We ran r2SCAN on Pd incorporated on the Cu sublattice (PdCu) in C16 Al2Cu (remark: not checked against measurements) and found that its relaxation volume is 4.9 Å³, its slope of the formation energy with tensile biaxial strain in the (001) plane is -31 meV/% and its slope of the formation energy with tensile strain under uniaxial stress along [100] is -10 meV/%.
When Na incorporated on the In sublattice (NaIn) in InP (in its lowest form at each charge) is calculated with HSE06, the relaxation volume (charge -2, Fermi level at the valence band top) is 7.3 Å³, the relaxation volume (charge -2, Fermi level at the conduction band bottom) is -21.1 Å³, the slope of the formation energy with tensile biaxial strain in the (001) plane (charge -2, Fermi level at the valence band top) is -29 meV/% and the slope of the formation energy with tensile strain under uniaxial stress along [110] (charge -2, Fermi level at the valence band top) is -15 meV/%.
We ran r2SCAN on interstitial H in HfSiO4 (I41/amd) (in its lowest form at each charge) (remark: not checked against measurements) and found that its relaxation volume (charge -1, Fermi level at the valence band top) is 2.9 Å³, its relaxation volume (charge -1, Fermi level at the conduction band bottom) is -1.1 Å³, its slope of the formation energy with tensile biaxial strain in the (001) plane (charge -1, Fermi level at the valence band top) is 22 meV/%, its slope of the formation energy with tensile strain under uniaxial stress along [100] (charge -1, Fermi level at the valence band top, minimum over orientations) is -12 meV/% and its slope of the formation energy with tensile strain under uniaxial stress along [100] (charge -1, Fermi level at the valence band top, maximum over orientations) is 33 meV/%.
When a pair made of B incorporated on the Mg sublattice and N incorporated on the O sublattice (BMg–NO) in MgO (in its lowest form at each charge) is calculated with DD-r2SCAN (remark: not checked against measurements), the relaxation volume (charge -2, Fermi level at the valence band top) is 15.7 Å³, the relaxation volume (charge -2, Fermi level at the conduction band bottom) is -5.1 Å³, the slope of the formation energy with tensile biaxial strain in the (001) plane (charge -2, Fermi level at the valence band top, minimum over orientations) is -355 meV/%, the slope of the formation energy with tensile biaxial strain in the (001) plane (charge -2, Fermi level at the valence band top, maximum over orientations) is -193 meV/%, the slope of the formation energy with tensile strain under uniaxial stress along [110] (charge -2, Fermi level at the valence band top, minimum over orientations) is -167 meV/% and the slope of the formation energy with tensile strain under uniaxial stress along [110] (charge -2, Fermi level at the valence band top, maximum over orientations) is -91 meV/%.
We ran DD-r2SCAN on a pair made of substitutional Al and substitutional B (AlC–BC) in cubic C (Fd-3m, no. 227) (in its lowest form at each charge) and found that its relaxation volume (charge +1, Fermi level at the valence band top) is 10.5 Å³, its relaxation volume (charge +1, Fermi level at the conduction band bottom) is 11.3 Å³, its slope of the formation energy with tensile biaxial strain in the (001) plane (charge +1, Fermi level at the valence band top, minimum over orientations) is -594 meV/%, its slope of the formation energy with tensile biaxial strain in the (001) plane (charge +1, Fermi level at the valence band top, maximum over orientations) is -523 meV/%, its slope of the formation energy with tensile strain under uniaxial stress along [110] (charge +1, Fermi level at the valence band top, minimum over orientations) is -362 meV/% and its slope of the formation energy with tensile strain under uniaxial stress along [110] (charge +1, Fermi level at the valence band top, maximum over orientations) is -226 meV/%.
We ran HSE06 on a pair made of C incorporated on the O sublattice and an O-site vacancy (CO–VO) in alpha-Al2O3 (in the lowest form on its migration path) (remark: a rival form or path lies close; not checked against measurements) and found that its relaxation volume (charge 0) is 8.1 Å³.
We ran DD-r2SCAN on B on Si's site next to O on C's site in 4H-SiC (P63mc) (in its lowest form at each charge) (remark: not checked against measurements) and found that its relaxation volume (charge +1, Fermi level at the valence band top) is -6.5 Å³, its relaxation volume (charge +1, Fermi level at the conduction band bottom) is -6.1 Å³, its slope of the formation energy with tensile biaxial strain in the (001) plane (charge +1, Fermi level at the valence band top) is 83 meV/%, its slope of the formation energy with tensile strain under uniaxial stress along [100] (charge +1, Fermi level at the valence band top, minimum over orientations) is -12 meV/% and its slope of the formation energy with tensile strain under uniaxial stress along [100] (charge +1, Fermi level at the valence band top, maximum over orientations) is 122 meV/%.
When interstitial N in α-quartz SiO2 (P3221) (in its lowest form at each charge) is calculated with DD-r2SCAN (remark: not checked against measurements), the relaxation volume (charge +1, Fermi level at the valence band top) is 8.5 Å³, the relaxation volume (charge +1, Fermi level at the conduction band bottom) is 29.1 Å³, the slope of the formation energy with tensile biaxial strain in the (001) plane (charge +1, Fermi level at the valence band top) is -30 meV/%, the slope of the formation energy with tensile strain under uniaxial stress along [100] (charge +1, Fermi level at the valence band top, minimum over orientations) is -25 meV/% and the slope of the formation energy with tensile strain under uniaxial stress along [100] (charge +1, Fermi level at the valence band top, maximum over orientations) is 0 meV/%.
When an interstitial Zn atom (Zn_{i}) in c-In2O3 (in the lowest form on its migration path) is calculated with r2SCAN (remark: not checked against measurements), the relaxation volume (charge +2, Fermi level at the valence band top) is 8.4 Å³ and the relaxation volume (charge +2, Fermi level at the conduction band bottom) is 19.2 Å³.
We ran r2SCAN on Ni on Si's site in CoSi (P213) (remark: it's magnetic in only some functionals) and found that its relaxation volume (216-site supercell) is 2.1 Å³, its distance from the defect atom to the nearest Co atom is 2.41 Å, its Bader charge of the Ni defect atom is -0.03 e and its local magnetic moment of the Ni defect atom along the cell's is 0.60 μB.
When migration of the Hf vacancy in cubic HfN (Fm-3m, no. 225) (self-diffusion) is calculated with r2SCAN, the relaxation volume (in the lowest state) is -2.9 Å³ and the relaxation volume (at the transition state) is 4.7 Å³.
When Sb incorporated on the Hf sublattice (SbHf) in monoclinic HfO4Zr (Pc, no. 7) (an ordered alloy, in its lowest form at each charge) is calculated with r2SCAN (remark: not checked against measurements), the relaxation volume (charge -1, Fermi level at the valence band top) is 9.7 Å³, the relaxation volume (charge -1, Fermi level at the conduction band bottom) is 7.6 Å³, the slope of the formation energy with tensile biaxial strain in the (001) plane (charge -1, Fermi level at the valence band top) is -201 meV/% and the slope of the formation energy with tensile strain under uniaxial stress along [100] (charge -1, Fermi level at the valence band top) is -49 meV/%.
When interstitial H in beta-Ga2O3 (C2/m) (in the lowest form on its migration path) is calculated with r2SCAN (remark: not checked against measurements), the relaxation volume (charge +1, Fermi level at the valence band top) is 2.7 Å³ and the relaxation volume (charge +1, Fermi level at the conduction band bottom) is 9.9 Å³.
When off-center Cl on the W site in tetragonal Si3W5 (I4/mcm, no. 140) (the 16k W site) is calculated with r2SCAN, the relaxation volume (192-site supercell) is 6.7 Å³, the distance from the defect atom to the nearest W atom is 2.29 Å, the displacement of the Cl defect atom from the center of its site is 0.77 Å and the Bader charge of the Cl defect atom is -0.73 e.
When Ni incorporated on the Cu sublattice (NiCu) in monoclinic AlCu (C2/m, no. 12) (the 4i Cu site whose nearest neighbor is Al at 2.38 Å, cell with β = 125°) is calculated with r2SCAN, the relaxation volume (240-site supercell) is -2.2 Å³, the distance from the defect atom to the nearest Al atom is 2.33 Å and the Bader charge of the Ni defect atom is -2.46 e.
We ran r2SCAN on Ru incorporated on the Si sublattice (RuSi) in zinc-blende GeSi (an ordered alloy, in its lowest form at each charge) (remark: the same atoms are lower as another defect; not checked against measurements) and found that its relaxation volume (charge 0) is -0.7 Å³, its slope of the formation energy with tensile biaxial strain in the (001) plane (charge 0) is 5 meV/% and its slope of the formation energy with tensile strain under uniaxial stress along [110] (charge 0) is 2 meV/%.